HISS run on Ga vacancy near the pseudomorphic Al0.25Ga0.75N/GaN(0001) interface, 1.6 Å into GaN from interface 2, N-face GaN (000-1) / Al0.25Ga0.75N, 4-fold N coordination (remark: one site in one model; the same calculation in HSE06 missed its lab check) finished: 0/-1 trap level above the GaN valence band edge = 1.56 eV, -1/-2 trap level above the GaN valence band edge = 2.26 eV, -2/-3 trap level above the GaN valence band edge = 2.69 eV
r2SCAN ΔSCF run on amorphous InZnO_x (In/Zn = 1/2), In atom (with a share of the trapped electrons; neighbours O at 2.19, 2.20, 2.21, 2.26 and 2.28 Å; nearest metal Zn at 2.82 Å; 6.67 Å from the defect) at interstitial H (charge -1; as a hydroxyl; nearest metals Zn at 2.7 Å, In at 2.7 Å, Zn at 2.8 Å, Zn at 3.1 Å and Zn at 3.1 Å) (remark: not checked against measurements; a learned potential made the glass; it may ionize in a larger cell; metals trap two of the electrons, and in HSE06 such forms are almost never as stable as charge +1; includes a lasting rearrangement of the glass; without the cell's charged background, about 0.2 eV higher per unit of positive charge) finished: In 3d XPS binding energy shift vs. the mean over In atoms in the defect-free film = -0.33 eV
HSE06 run on interstitial F in amorphous In-Ga-Zn oxide (In:Ga:Zn = 1:2:1) (remark: a learned potential made the glass; not checked against measurements; a lower hop is often missed; one hop doesn't show how mobile it is) finished: σ_site of the lowest single-jump barrier for F migration, charge -1 = 0.34 eV
PBEsol ΔSCF on r2SCAN+rVV10 geometries run on clean Ta(110), surface Ta atom (bonded to H and 10 Ta; level with the adsorbate-free surface's top heavy atom; one of 2 alike) beside the adsorbed product of the step NH3 → NH2* + H* (NH3 dissociates at a bond to H), adsorbed at a surface density of 0.81 × 10¹⁴ per cm² (remark: the product may have lower forms) finished: Ta 4f7/2 core-level binding energy relative to EF (calibrated against one experimental peak) = 21.92 eV, ΔBE(Ta 4f7/2) vs. the substrate peak = 0.36 eV
LAK on r2SCAN geometries run on glassy InGaZnO4, O atom (bonded to 1 In, 1 Ga and 2 Zn; to 1 Ga and 3 Zn without the defect; 2.50 Å from the defect) at an O vacancy holding one H (charge -1; as H on metal; the missing O was bonded to 2 In and 2 Zn; nearest metals Zn at 1.8 Å, Zn at 2.0 Å, In at 2.1 Å, In at 2.6 Å and Zn at 3.8 Å) (remark: such values missed their lab check; a learned potential made the glass; it may ionize in a larger cell; metals trap two of the electrons, and in HSE06 such forms are almost never as stable as charge +1) finished: ¹⁷O QCC (C_Q) = -3.25 MHz
HSE06 run on β-Ga2O3 [C2/m], Hg on Ga's site, charge 0, spin 1/2, on the Ga site with 6 O at a mean 2.00 Å, about C1 symmetry, nucleus: O with 3 Ga at 1.88 to 2.13 Å and 1 Hg at 2.15 Å, 2.15 Å from the atom with the most spin finished: p-projected spin magnetization within the atom's PAW sphere = 0.183 electrons
LAK + Landauer transport run on Σ3 (110) twist grain boundary in fcc Au (remark: the same calculation in r2SCAN missed its lab check) finished: area-specific resistance = 0.261 fΩ m², average reflection probability R = 19.1 %, area-normalized Landauer conductance = 0.7318 ×10¹⁵ S/m²
harmonic transition-state theory on RPBE//rev-vdW-DF2 run on dissociation of SiH2I2* into SiHI2* and H* on the Si-terminated C54 TiSi2(111) surface precovered with 10.3 Cl atoms/nm², slab cell with a surface area of 1.36 nm² (remark: the surface itself rearranges; the layer rearranges into a lower form than its reference; the layer has a lower arrangement that the search missed; counts from the reactant's rearranged layer; may include a further rebuilding of the surface; the barrier may be too low, as DFT didn't follow the whole path; the reactant is unbound in this method, so this means little) finished: log10(kf/s⁻¹) at 200 °C = -8.4, log10(kf/s⁻¹) at 300 °C = -4.6, log10(kf/s⁻¹) at 400 °C = -2.0
HSE06 ΔSCF on r2SCAN+rVV10 geometries run on clean 4H-SiC(11-20) surface, Cl atom (bonded to Si, and to Si of the surface) of intact adsorbed SiMe3Cl, adsorbed at a surface density of 0.93 × 10¹⁴ per cm² (remark: its lab check passed, but had no case like this; at best metastable, as a reacted form is lower) finished: BE(Cl 2p3/2) relative to E_vac of the surface prior to adsorption (single-line experimental calibration) = 205.77 eV
PBEsol run on HfO2:Be (Pca2₁, 3.12% cation-site substitution, 1.56% of O sites vacant for charge balance), ε_biax = -2%, (111) film, one Hf31BeO63 SQS, monodomain, axes: 1 long, 3 along P (P = 0 in fluorite) (remark: not checked against measurements) finished: stress-form piezoelectric constant (e33) = -1.86 C/m2, stress-form piezoelectric constant (e31) = -1.15 C/m2, stress-form piezoelectric constant (e32) = -1.42 C/m2, stress-form piezoelectric constant (e15) = -0.09 C/m2, stress-form piezoelectric constant (e24) = 0.64 C/m2
rev-vdW-DF2 run on clean Mo(110), band of the umbrella of CH3 bonded to C (mixed with the antisymmetric deformation of CH3 bonded to C; the lower in wavenumber of 2 such; one mode per cell) at the reacting site before the step Et* → CH2=CH2* + H* (earlier: Et is adsorbed alone), 1.1 nm² per periodic cell (remark: not checked against measurements) finished: infrared intensity per cell for polarization perpendicular to the surface = 3.7 km/mol
ωB97M-V/C-PCM//B3LYP-D4 run on the aqueous cleavage of the Ga-N bond of Ga(OH)2(H2O)-NHGa(OH)2(H2O) (a cluster model of GaN) by HF, 3 further explicit waters, etchant at 1 mol/L, a path on which the metal first binds the new group (remark: this method missed its lab check; includes the metal's uptake of water; the metal may hold too few waters; forms with a further bridge, which can be much lower, were left out) finished: G(TS1) − G(separated reactants) for Ga–F formation at 25 °C = -5.8 kJ/mol
r2SCAN with semicore states run on amorphous InGaO_x (In/Ga = 2/1), Ga atom (bonded to 5 O at 1.85 to 2.18 Å), defect-free quenched configuration #5 (remark: such values missed their lab check; a learned potential made the glass) finished: nuclear quadrupole coupling constant C_Q of ⁷¹Ga = 20.9 MHz
r2SCAN run on amorphous multicomponent oxide with In, Ga and Zn cations in a mole ratio of 1:3:2, Ga atom (neighbours O at 1.86, 1.89 and 1.94 Å; H at 1.57 Å; nearest metal Ga at 2.78 Å; 1.57 Å from the defect) at an O vacancy holding one H (charge +1; as H on metal; the missing O was bonded to 2 Ga and 1 Zn; nearest metals Ga at 1.8 Å, Zn at 2.0 Å, Ga at 2.8 Å, Zn at 3.3 Å and Ga at 3.5 Å) (remark: such values missed their lab check; a learned potential made the glass; includes a lasting rearrangement of the glass; the sign means little, as η is near 1) finished: nuclear quadrupole coupling constant C_Q of ⁷¹Ga = -22.6 MHz, electric-field-gradient (EFG) asymmetry η = 0.90
HISS run on interstitial H near the interface of amorphous HfO2 on monolayer WS2, 5.6 Å into the amorphous HfO2 from interface 2, bonded to 1 O at charge +1, bonded to 3 Hf at charge -1, Fermi level at the VBM of monolayer WS2, against H2 molecules (remark: one site in one model; the H stays a proton, with its electrons on the stack's own atoms; not checked against measurements) finished: defect formation energy in charge state 0 = 2.56 eV
HSE06-D3(BJ)//r2SCAN+rVV10 run on 2×1 reconstruction of the clean Ge(001) surface, reaction H2S(g) → SH* + H* (dissociative adsorption) at neighbouring atoms of two dimers in one row (bare Ge and bare Ge), in-plane supercell area 2.56 nm² (remark: not checked against measurements) finished: E_ads before reaction (negative = bound) = -0.83 eV, ΔE_rxn from the separated reactants to the product = -1.49 eV
PBEsol on HSE06 geometries run on InP, nearest-neighbor C_P–V_P pair, charge +1, spin 1/2, about Cs symmetry, nucleus: P with 4 In at 2.54 to 2.59 Å, 2.54 Å from the atom with the most spin, mean of 2 alike (remark: this charge is never the stable one) finished: atomic spin population (Voronoi partitioning) = 0.028 electrons
RPBE//rev-vdW-DF2 run on adsorbed WBr5 on tetragonal WSi2(112) (Si termination, 5.6 I/nm² preadsorbed), slab cell with a surface area of 1.24 nm² (remark: the same calculation in rev-vdW-DF2 missed its lab check on clean surfaces; the surface itself rearranges; the layer has a lower arrangement that the search missed; may include a further rebuilding of the surface) finished: surface binding energy of the adsorbate, Eb (negative if bound) = 0.32 eV
r2SCAN run on near-interface O vacancy with 2 N substituting for 2 adjacent O in model 2 of a-SiO2 on a-InGaZnO4, in the amorphous InGaZnO4, 1.3 Å away from interface 2 (remark: one site in one model; a lower structure may be missing; the defect moves or rebonds away from this site; includes a wider rearrangement of the stack; an unsure charge correction; not checked against measurements) finished: passivation energy relative to N2 and O2 molecular reservoirs (negative = exothermic), EF at midgap of amorphous InGaZnO4 = 7.27 eV
binary-encounter-Bethe (BEB) theory on G0W0 levels//ωB97X-D3(BJ) run on gaseous GeMe3(NEtMe), name: (ethylmethylamino)trimethylgermane (remark: this method missed its lab check) finished: peak total electron-impact ionisation cross-section = 25.2 Å²
RPBE//rev-vdW-DF2 run on Al(CH3)2 adsorbed on Al-terminated θ-CuAl2(001) precovered with 1.1 iPr-amd per nm², 1.83 nm² cell, iPr-amd: N,N'-diisopropylacetamidinate (remark: the same calculation in rev-vdW-DF2 missed its lab check on clean surfaces) finished: ΔEf (vs. Al(s), CH4(g), H2(g)) = 1.59 eV
binary-encounter-Bethe (BEB) theory on Hartree-Fock orbitals with an ωB97M-V threshold run on gaseous Mo(PhEt), name: (ethylbenzene)molybdenum (remark: not checked against measurements) finished: total electron-impact ionization cross section at 8 eV = 1.67 Å², total electron-impact ionization cross section at 10 eV = 3.46 Å²
rev-vdW-DF2 run on reaction Si3H8* → SiH3SiH2SiH2* + H* on Si-terminated PtSi(011) (axes b < a < c) precovered with 3.8 CH2CHCH2 per nm², slab cell with a surface area of 1.58 nm² (remark: this method missed its lab check on clean surfaces' barriers; the saddle has no imaginary mode on a rigid slab; it binds differently on the clean surface) finished: ΔΔE_TS (covered − clean, each vs. gas phase) = 0.45 eV
PBE0-D3(BJ) on r2SCAN+rVV10 geometries run on hydrogenated amorphous Si network (H12Si108) in which 10% of the atoms are H, reaction Si-H + H2S → Si-SH + H2 of one molecule with one Si-H bond, representative 1.49 Å Si–H bond, attacked Si with 1 H + 3 Si neighbours, leaving H with 1 Si (remark: the same calculation in r2SCAN+rVV10 missed its lab check on reaction energies; a learned potential made the glass; some cells of the glass have a lower form) finished: E(reacted glass) + E(gas-phase by-product) − E(pristine glass) − E(gas-phase reactant) = 0.15 eV